Calculated properties

With r2SCAN with HSE06 band edges, we obtain for H on N's site in wurtzite AlN in P63mc a zero-phonon line energy E_ZPL for capture of a hole by the defect with charge 0 of 3.09 eV, a reorganisation energy λ for hole capture by a centre of charge 0 of 1.61 eV, an E_em (radiative h⁺ capture, initial charge 0) of 1.49 eV and a spectral width of the emission at T = 300 K (h⁺ capture, initial q = 0) of 0.79 eV. With r2SCAN+U, we obtain for the K₂Fe(SO₄)F₃ (100) surface in Pbcn (K-terminated, with F beneath) a computed E_gap at the surface of 2.80 eV. Calculations on Li_Cd in CdSiSb₂ in I-42d with r2SCAN+rVV10 with HSE06 band edges yield a (0/−1) thermodynamic transition level above the valence band edge of 0.01 eV and a (0/−1) thermodynamic transition level below the conduction band edge of 0.93 eV. With r2SCAN+rVV10 with HSE06 band edges, we obtain for F on Se's site in BaLaAgSe2S in Cmcm (remark: further charges may be stable) a spectral width of the emission at T = 300 K (h⁺ capture, initial q = -1) of 0.43 eV. Calculations on Hᵢ in brannerite cadmium metavanadate with DD-RSH-CAM yield a (+1/0) thermodynamic transition level above the valence band edge of 2.00 eV and a (+1/0) thermodynamic transition level below the conduction band edge of 2.68 eV. Calculations on the Sc₅Te₂ (110) surface in Cmcm (Sc-terminated, with Sc, Te, Sc and Sc beneath) with DFT-r2SCAN yield a local moment on the scandium atoms nearest the surface of 0.42 μ_B. With r2SCAN with HSE06 band edges, we obtain for Ge_N in Sr₇GeN₆ in Pbcn (8d site (0.04, 0.4, 0.36)) (remark: further charges may be stable) a number of unpaired spins in charge state +3 of 0.00, a number of unpaired spins in charge state +2 of 1, a number of unpaired spins in charge state 0 of 1 and a number of unpaired spins in charge state -1 of 0.00. With DFT-r2SCAN, we obtain for the MgZr₂Ag (101) surface in P4mm (Ag-terminated, with Mg beneath) an E_vac − E_F of 3.95 eV.